{"formula": "WSeTe", "sg": "P6₃mc, hexagonal", "case": "2D slab, 2 ML", "xc": "LDA", "remark": "doubtful", "electron affinity [eV]": 3.60}
{"formula": "MoW₂Ge₂Si₄", "sg": "Fmm2, orthorhombic", "xc": "r²SCAN+rVV10", "remark": "doubtful: it includes the strain energy of another functional's geometry", "formation energy [eV/atom]": -0.22}
{"formula": "zinc-blende SiGe", "sg": "F-43m", "case": "(110) surface, 9.9 Å film, hydrogen-capped", "xc": "RPBE", "ionization energy [eV]": 4.52}
{"formula": "SnGe4CSi14", "sg": "P1", "xc": "GFN1-xTB (tight binding)", "mean electron effective mass [m_e]": 0.37}
{"formula": "(112̄0)-oriented Ga₃P₂As surface", "sg": "P3m1, trigonal", "case": "film thickness 7.8 Å", "xc": "PBE", "remark": "doubtful: it includes the strain energy of another functional's geometry", "surface energy [J/m2]": 0.64}
{"formula": "Tl₂Cs₂Cl₃F₃", "sg": "R3m, rhombohedral", "xc": "PBEsol", "hole mass (harmonic mean over directions) [m_e]": 1.108}
{"formula": "ordered Sc₀.₇₅Al₀.₂₅N", "sg": "Pm3̄m, cubic", "case": "nitrogen-site sulfur (next to 6 Sc), 1 of 16 replaced", "xc": "PBE", "lattice constant a [Å]": 4.481, "mean distance from the doped site to its 6 nearest neighbours [Å]": 2.378, "change in volume per atom [%]": 3.489}
{"formula": "VF₄", "case": "2D slab", "xc": "HSE06", "ionization energy [eV]": 10.03}
{"formula": "SnSb₂S₂Te₂", "sg": "R3̄m, rhombohedral", "case": "neutral tin-on-tellurium antisite defect, 28-atom supercell, elemental reference states", "xc": "r²SCAN+rVV10", "remark": "doubtful: it includes the strain energy of another functional's geometry", "formation energy [eV]": -0.95}
{"formula": "K3P", "sg": "P63/mmc", "case": "(0001) surface, 15.2 Å film", "xc": "r²SCAN", "ionization energy [eV]": 2.06}
{"formula": "hexagonal close-packed Re", "case": "neutral vacancy, 48-atom supercell, elemental reference states", "xc": "r²SCAN", "formation energy [eV]": 3.47}
{"formula": "Cu2ZnO4", "sg": "Fddd", "case": "Ag substituting for Cu, 1 in 8", "xc": "PBE", "lattice constant a [Å]": 7.820, "lattice constant b [Å]": 7.819, "lattice constant c [Å]": 10.99, "mean distance from the doped site to its 4 nearest neighbours [Å]": 2.012, "change in volume per atom [%]": 2.818}
{"formula": "Li4GeS2O2", "sg": "Cmcm", "xc": "PBE", "formation energy [eV/atom]": -1.45}
{"formula": "A15 IrV₃", "case": "iridium-site manganese, 1 of 8 replaced", "xc": "LDA", "density of states within about 0.4 eV of the Fermi level [states/eV per atom]": 0.772}
{"formula": "monoclinic NaOH", "sg": "P2₁/m, monoclinic", "case": "oxygen-site fluorine, 25% F doping, +0.75% biaxial strain in the (010) plane", "xc": "PBEsol", "lattice constant a [Å]": 3.432, "lattice constant b [Å]": 3.361, "lattice constant c [Å]": 5.697, "mean distance from the doped site to its nearest neighbour [Å]": 1.557, "change in volume per atom [%]": -0.049}
{"formula": "Sn₃Si₂GeO₁₂", "sg": "P1, triclinic", "xc": "HSE06@PBE", "calculated band gap [eV]": 4.22}